the Σ3 (7 7 -11)/(-5 -5 13)[1-10] asymmetric tilt grain boundary in fcc Cu by r2SCAN (remark: this method missed its lab check; a lower structure may exist) -> grain-boundary energy γ$_{GB}$ 0.653 J/m², excess volume per unit area 0.13 Å
Σ67 (776)[1-10] symmetric tilt grain boundary in bcc Mo by RPBE (remark: the same calculation in r2SCAN missed its lab check) -> grain-boundary energy, γ$_{GB}$ 1.886 J/m²